Calculated properties

Task: estimate the r2SCAN meta-GGA result for N_O near the a-HfO2/a-In3GaZn2O8 interface (6.4 Å into the amorphous In3GaZn2O8 from interface 1) (remark: one site in one model; the glass itself may hold the carrier; includes a wider rearrangement of the stack; its depth differs with its charge; the same calculation in HSE06 missed its lab check).
Answer: +5/+4 trap level above the valence band edge of amorphous In3GaZn2O8 0.27 eV and +4/+2 trap level above the valence band edge of amorphous In3GaZn2O8 0.41 eV

Q: What does HSE06 hybrid DFT give for Zn_Al near the a-Al2O3/a-In3GaZn2O8 interface (1.3 Å into the amorphous Al2O3 from interface 1, at a site bonded to 4 O) (remark: one site in one model; includes a wider rearrangement of the stack; involves a charge at which the stack's own anions bond to each other; this method missed its lab check)?
A: The +1/-1 trap level above the valence band edge of amorphous In3GaZn2O8 is 1.14 eV, the energy from the +1/-1 transition level up to the amorphous In3GaZn2O8 CBM is 1.12 eV, the +1/-1 trap level above the valence band edge of amorphous Al2O3 is 1.03 eV and the energy from the +1/-1 transition level up to the amorphous Al2O3 CBM is 4.40 eV.